PET-OMAD-S+D3(BJ) (machine-learned potential) predicts that Hf2GeN4 in No. 122 (+1.2% [001] uniaxial strain) has a cell volume per atom of 12 Å3/atom.

HSE06 predicts that ordered PbSe0.5Te0.5 in No. 25 (+0.8% [010] uniaxial strain) has a lowest optical phonon frequency at Γ (imaginary shown as negative) of -51.14 cm^-1.

LDA predicts that Ag2ZnSiTe4 in I-4 has a harmonic average of the effective mass of holes over crystal directions of 0.157 m_e.

r2SCAN gives CsRbLi4BiSb in No. 25 a cell volume per atom of 32 Å3/atom.